First-principles data

Calculations on dissociative ionization of gaseous C2F into CF + C⁺ + 2 e⁻ by electron impact (parent molecule: fluoroethynyl radical) with B2GP-PLYP-D3(BJ)//ωB97X-D3(BJ) (remark: not checked against measurements) yield a 0 K thermochemical threshold energy of 16.45 eV.

Calculations on the gas-phase DI channel e⁻ + CrO2F2 → 2e⁻ + CrOF2⁺ + O with r2SCAN-D4//ωB97X-D3(BJ) (remark: not checked against measurements; the double hybrid and the other functionals disagree) yield a 0 K thermochemical threshold energy of 15.52 eV.

With PBE0-D3(BJ)//ωB97X-D3(BJ), we obtain for the gas-phase dissociative ionization e⁻ + BMe2(OEt) → BMe(OEt)⁺ + CH3 + 2 e⁻ (remark: not checked against measurements) a 0 K thermochemical threshold energy of 9.88 eV.

Calculations on the gas-phase dissociative ionization e⁻ + GeF4(NHMe2) → GeF4 + HNMe2⁺ + 2 e⁻ with B2GP-PLYP-D3(BJ)//ωB97X-D3(BJ) (remark: not checked against measurements) yield a 0 K thermochemical threshold energy of 9.17 eV.

With r2SCAN-D4//ωB97X-D3(BJ), we obtain for the gas-phase dissociative electron attachment e⁻ + ScCl3(OMe2) → ScCl2(OMe2)⁻ + Cl (remark: not checked against measurements; a ground state's spin is unsure) a 0 K thermochemical threshold energy of 5.04 eV.

Calculations on the gas-phase ion-pair formation e⁻ + AlMe2(NMe3) → AlMe(NMe3)⁺ + CH3⁻ + e⁻ with r2SCAN-D4//ωB97X-D3(BJ) (remark: not checked against measurements) yield a 0 K thermochemical threshold energy of 8.28 eV.

Calculations on the gas-phase DI process e⁻ + Ru(CO)3(NH3) → 2e⁻ + Ru(CO)2(NH3)⁺ + CO with PBE0-D3(BJ)//ωB97X-D3(BJ) (remark: not checked against measurements) yield a 0 K thermochemical threshold energy of 8.39 eV.

With B2GP-PLYP-D3(BJ)//ωB97X-D3(BJ), we obtain for gas-phase negative ion formation via e⁻ + MgHCl → MgH⁻ + Cl (remark: not checked against measurements) a 0 K thermochemical threshold energy of 4.12 eV.